Calculated properties

[LDA] VW₃N₅ (space group Cm), on the lattice of Nb3VN5: DOS within ~0.2 eV of EF = 0.604 states/eV per atom, spin polarization near EF = 17.61 %, max. atomic spin moment ms = 0.983 μ_B
[HSE] SnHfMoS₆ (space group P3m1), at 6 GPa: DOS within ~0.2 eV of EF = 0.133 states/eV per atom